First-principles data

| Crystal | Symmetry | Functional | Bulk modulus [GPa] |
|---|---|---|---|
| ordered Cd₀.₅Hg₀.₂₅Zn₀.₂₅S | R3m, No. 160 | Stillinger-Weber (force field) | 73 |
| Tl₂PtBr₅F | I4mm, No. 107 | DFT (PBEsol) | 18 |
| Lu₂RhNi₃ | R-3m, No. 166 | HSE06 hybrid DFT | 142 |
| PSeBr | R3m, No. 160 | rev-vdW-DF2 | 31 |
| BaPtWO₆ | P312, No. 149 | DFT (PBEsol) | 97 |
| V₂CN | Amm2, No. 38 | PET-OMat-S (machine-learned potential) | 269 |
| W3Mo3Al2C4 | P3m1 | PET-MAD-S 1.6 (machine-learned potential) | 224 |
| Pb₂AlNbO₆ | Fm-3m, No. 225 | DFT (PBEsol) | 186 |